| compound | case | theory | remark | result |
|---|---|---|---|---|
| HCO* dissociation into CH* and O* on Si-terminated Mo3Si(110) with 11.1 preadsorbed C atoms per nm² | A = 1.35 nm² | RPBE//rev-vdW-DF2 | the surface itself rearranges; the layer rearranges into a lower form than its reference; the layer has a lower arrangement that the search missed; counts from the reactant's rearranged layer; may include a further rebuilding of the surface | activation barrier from the adsorbed reactant 0.95 eV |
| Nb in place of one Si atom in the top plane of the Si/Ti-terminated Ti5Si3(0001) surface | - | rev-vdW-DF2 | - | height of Nb above the clean surface's top atoms 0.09 Å; displacement of Nb from the lattice site 0.11 Å; distance from Nb to the nearest Ti 2.54 Å; distance from Nb to the nearest Si 2.99 Å; Bader charge of Nb -0.81 e; largest displacement of a host atom 0.23 Å |